Simulation summary

| Compound | Symmetry | Case | measured | Functional | Remark | Result |
|---|---|---|---|---|---|---|
| Sc3GaO6 | R3 | +3.6% uniaxial strain along [1-100] | - | DFT (LDA) | doubtful | conduction-band effective mass 1.98 m_e |
| GeSSe | - | sheet, on the lattice of HfSSe | - | hybrid DFT (HSE06) | - | computed minimum direct energy gap 1.459 eV |
| ordered GaP₀.₅As₀.₅ | P3m1, #156 | -3% biaxial strain parallel to (101̄0), zero out-of-plane strain | - | GFN1-xTB (tight binding) | without LO-TO splitting | highest phonon wavenumber at q = 0 (without LO–TO splitting) 341 1/cm |
| Sr2FeH6 | Fm-3m | - | - | DFT (PBE) | - | mass density 3.814 g/cm^3; average nearest-neighbor distance 1.847 Å; unit cell dimension a 7.447 Å; mean distance d_avg of the 12 nearest atoms from the Sr site 2.644 Å |
| AlCuTi₂ | Cmmm, #65 | +1.2% uniaxial strain parallel to [100] | - | DFT (PBEsol) | - | cell volume per atom 14.8 A^3/atom |
| MoTi₄CN₄ | Imm2, #44 | +0.75% uniaxial strain parallel to [010] | - | DFT (PBE) | - | longest Mo–X distance (X = first-shell neighbor) 2.185 Å; mean lateral strain ε_lat -0.134 % |
| WTa₂HfC₄ | R3m, #160 | - | - | DFT (r2SCAN) | - | ΔH_f -0.63 eV atom⁻¹ |
| TaAs₂ (tantalum diarsenide) | C2/m, #12 | ε_biax = +1.6% in the (010) plane | - | HSEsol | - | computed energy gap 0.00 eV |
| TiO2 | Fd-3m | - | TiO2 (phase not stated): density 4170 kg/m³ (rhombic form) | DFT (LDA) | - | mass density 1.875 g/cm^3; average nearest-neighbor distance 1.791 Å; unit cell dimension a 8.271 Å; mean distance d_avg of the 4 nearest atoms from the Ti site 1.791 Å |
| Sr2Ti2Bi2OF2 | I4/mmm | - | - | BLYP | - | electronic density of states near the Fermi level (within about 0.2 eV) 0.444 states/eV per atom |
| CoRuMo₂ | P3m1, #156 | - | - | LAK | - | net magnetic moment μ 0.37 μB/atom |
| Ni₂TiSrP₂ | R3m, #160 | - | - | DFT (PBEsol) | - | ΔH_f -0.78 eV atom⁻¹ |